low-cristobalite SiO2(101) (single-silanol coverage: 4.9 nm⁻²), loss peak (mostly the O-H stretch of weakly hydrogen-bonded OH bonded to Si) in the infrared difference spectrum (after less before, reacting groups only, field normal to the surface, 20 cm-1 line width) of the step O-SiMe3* + Si2Cl6 → O-Si(SiCl3)Cl2* + SiMe3Cl (earlier: SiMe3(NMe2) binds at O-H and loses NMe2 as HNMe2; SiCl3 = trichlorosilyl), 1.6 nm² cell
functional: r2SCAN+rVV10
remark: not checked against measurements; the product may have lower forms
infrared intensity lost (per cell, as that of one line of the same height): 29 km/mol